We ran DFT (LDA) on t-Se (remark: doubtful: it includes the strain energy of another functional's geometry) and found that its relative energy vs. the C2/m polymorph is -71.04 meV atom⁻¹.
We ran r²SCAN+D4 on α-Ga2O3 and found that its relative energy vs. the C2/m polymorph is 10.09 meV atom⁻¹.
When PdNi [Pm-3m] is calculated with MEAM (force field), the relative energy vs. the C2/m polymorph is 270.8 meV atom⁻¹.
When CdSnO3 [Pnma] is calculated with PBE+D3 (remark: doubtful: it includes the strain energy of another functional's geometry), the relative energy vs. the C2/m polymorph is -58.95 meV atom⁻¹.
We ran LAK on D022 TiAl3 (remark: doubtful: it includes the strain energy of another functional's geometry) and found that its relative energy vs. the C2/m polymorph is -274.7 meV atom⁻¹.
When TiO [P-6m2] is calculated with revPBE (remark: doubtful: it includes the strain energy of another functional's geometry), the relative energy vs. the C2/m polymorph is 78.41 meV atom⁻¹.
When MoAs2 [Pa-3] is calculated with LAK (remark: doubtful: it includes the strain energy of another functional's geometry), the relative energy vs. the C2/m polymorph is 388.1 meV atom⁻¹.
When Ta2O5 [Pmmn] is calculated with DFT (PBEsol), the relative energy vs. the C2/m polymorph is -132.0 meV atom⁻¹.
We ran DFT (PBEsol) on rutile-type ZrO2 and found that its relative energy vs. the C2/m polymorph is -19.29 meV atom⁻¹.
When K2AuF4 [C2/m] (starting from the P2/c structure) is calculated with DFT (PBE), the relative energy vs. the C2/m polymorph is -0.33 meV atom⁻¹.
When NbO2 [I41/a] is calculated with DFT (PBEsol), the relative energy vs. the C2/m polymorph is -44.87 meV atom⁻¹.
We ran DFT (PBEsol) on Al2O3 [R3m] and found that its relative energy vs. the C2/m polymorph is 70.01 meV atom⁻¹.
When 6H-SiC [P63mc] (started as P63mc) is calculated with GFN1-xTB (tight binding), the relative energy vs. the C2/m polymorph is -468.4 meV atom⁻¹.
When ordered Hf0.5Zr0.5O2 [Cmmm] is calculated with DFT (PBE) (remark: doubtful: it includes the strain energy of another functional's geometry), the relative energy vs. the C2/m polymorph is -40.88 meV atom⁻¹.
We ran rigid-ion Morse (force field) on high-temperature clinoenstatite (MgSiO3) [C2/c] and found that its relative energy vs. the C2/m polymorph is -263.0 meV atom⁻¹.
We ran LAK on NaBiTi2O6 [R3] (remark: doubtful: it includes the strain energy of another functional's geometry) and found that its relative energy vs. the C2/m polymorph is -55.81 meV atom⁻¹.